When the (001) surface of Ba4PbAt4 (C2/m) (10.6 Å film) is calculated with HSE06, the conduction band minimum below the vacuum level is 2.5 eV.

We ran r²SCAN+D3(BJ) on the (110) surface of LiVSi2O6 (C2/c) (12.5 Å film) and found that its conduction band minimum below the vacuum level is 4.5 eV.

When the (010) surface of CdHgS2 (Pmc21) (7.2 Å film) is calculated with HSE06, the conduction band minimum below the vacuum level is 4.5 eV.

We ran HSE06 on the (11-20) surface of MgCdHg2Te4 (R3m) (4.6 Å film) and found that its conduction band minimum below the vacuum level is 3.3 eV.

When the (010) surface of CdHg2S2Se (Cmc21) (7.3 Å film) is calculated with PBEsol+D3(BJ), the conduction band minimum below the vacuum level is 4.3 eV.

We ran rVV10 on a 2D form of WMoSSe3 (#11) (2 layers) and found that its conduction band minimum below the vacuum level is 3.9 eV.

When the (010) surface of BaCaCdPAs (Cmc21) (8.6 Å film) is calculated with PBEsol, the conduction band minimum below the vacuum level is 1.8 eV.

We ran r²SCAN+D4 on a (10-10) slab of cesium magnesium iodide (CsMgI3) (#194) (7.0 Å film) and found that its conduction band minimum below the vacuum level is 1.4 eV.

We ran HSEsol on a (101) slab of Ra2TeH2 (#139) (4.2 Å film) and found that its conduction band minimum below the vacuum level is 1.0 eV.

When a (100) slab of Sr2TiO3F2 (#129) (3.8 Å film) is calculated with BEEF-vdW, the conduction band minimum below the vacuum level is 2.5 eV.

When a sheet of Sb2STe2 (P2/m) (3 layers) is calculated with TPSS, the conduction band minimum below the vacuum level is 4.7 eV.

We ran HSE06 on a (100) slab of Cd4ZnSeTe4 (#119) (4.5 Å film) and found that its conduction band minimum below the vacuum level is 3.3 eV.

When a (11-20) slab of LiLuTe2 (lithium lutetium telluride) (#166) (18.9 Å film) is calculated with HSE06, the conduction band minimum below the vacuum level is 3.5 eV.

We ran r2SCAN on a (001) slab of ordered Si0.5Sn0.5 (#69) (5.5 Å film, hydrogen-capped) and found that its conduction band minimum below the vacuum level is 3.9 eV.

We ran PBEsol on a (100) slab of HgZn2SSe2 (#119) (6.0 Å film) and found that its conduction band minimum below the vacuum level is 4.2 eV.

When a (100) slab of Ra2MgF6 (radium magnesium fluoride) (#139) (4.1 Å film) is calculated with HSE06, the conduction band minimum below the vacuum level is 1.4 eV.

We ran optPBE-vdW on the (001) surface of Cs2TlVSe4 (I-42m) (11.5 Å film) and found that its conduction band minimum below the vacuum level is 4.1 eV.

We ran r2SCAN on the (101) surface of SrZn2P2 (I4/mmm) (11.2 Å film) and found that its conduction band minimum below the vacuum level is 3.6 eV.

We ran HSE06 on a (010) slab of NaAuSe2 (sodium gold selenide) (#14) (8.4 Å film) and found that its conduction band minimum below the vacuum level is 4.4 eV.

When a sheet of AgGaP2S6 (C2) (2 layers) is calculated with rVV10, the conduction band minimum below the vacuum level is 5.0 eV.

When the (100) surface of Ag2H2F5 (Immm) (7.1 Å film) is calculated with PBEsol, the conduction band minimum below the vacuum level is 6.7 eV.

When the (010) surface of HgZnS2 (Pna21) (7.9 Å film) is calculated with r²SCAN+SOC, the conduction band minimum below the vacuum level is 4.2 eV.

We ran r2SCAN on the (110) surface of BaYNO (Pca21) (10.9 Å film) and found that its conduction band minimum below the vacuum level is 0.8 eV.

We ran SG4 on a (100) slab of beta-potassium borohydride (11.6 Å film) and found that its conduction band minimum below the vacuum level is 0.9 eV.